DFT results

When the Zn(Te)⁰ defect (site 2 of 6) in Cd₃Te₈Zn₅ in Pmm2 (32-atom supercell, referenced to the pure elements) is calculated with HSE06 (remark: doubtful: it includes the strain energy of another functional's geometry), the E_f is 4.0 eV.
When the Rhᵢ⁰ defect in As₃Rh₆SiSr in P6̄m2 (33-atom supercell, referenced to the pure elements) is calculated with r2SCAN+SOC, the E_f is 4.3 eV.
We ran PBEsol on the V(O)⁰ defect (5-fold site) in AlMg₆O₈ in Fm3̄m (60-atom supercell, referenced to the pure elements) and found that its E_f is 0.5 eV.
We ran LDA on the V(Ag)⁰ defect (next to 3 Ag and 3 Te) in Ag₈SeTe₃ in P1 (24-atom supercell, referenced to the pure elements) (remark: doubtful: it includes the strain energy of another functional's geometry) and found that its E_f is 0.6 eV.
We ran r2SCAN on the Nᵢ⁰ defect in Cu₂MgRh in P4/mmm (32-atom supercell, referenced to the pure elements) and found that its E_f is 0.5 eV.
When the V(Sn)⁰ defect in Ge₄Si₃Sn in Fmm2 (32-atom supercell, referenced to the pure elements) is calculated with SCAN (remark: doubtful: it includes the strain energy of another functional's geometry), the E_f is 2.9 eV.
When the V(N)⁰ defect (next to 4 Sc and 2 Ti) in N₈Sc₅Ti₃ in R3̄m (32-atom supercell, referenced to the pure elements) is calculated with PBEsol, the E_f is 3.8 eV.
When the V(O)⁰ defect (site 4 of 4) in Lu₂NbO₈Ta in P2 (24-atom supercell, referenced to the pure elements) is calculated with r2SCAN, the E_f is 6.6 eV.
When the Ni(Al)⁰ defect (next to 6 Al, 2 Co, 2 Ir and 4 Ni) in Al₆CoIrNi₄ in I4mm (24-atom supercell, referenced to the pure elements) is calculated with TM (remark: doubtful: it includes the strain energy of another functional's geometry), the E_f is 1.5 eV.
When the Liᵢ⁰ defect in AlIn₄P₄Sb in Imm2 (30-atom supercell, referenced to the pure elements) is calculated with TM (remark: doubtful: it includes the strain energy of another functional's geometry), the E_f is 0.1 eV.
When the V(N)⁰ defect (next to 1 Al, 3 In and 2 Sc) in AlInN₃Sc in P2/m (48-atom supercell, referenced to the pure elements) is calculated with vdW-DF-cx (remark: doubtful: it includes the strain energy of another functional's geometry), the E_f is 2.6 eV.
When the Seᵢ⁰ defect in NiAs-type MgSe (36-atom supercell, Se-rich conditions) is calculated with PET-OMat-S (machine-learned potential), the E_f is 2.2 eV.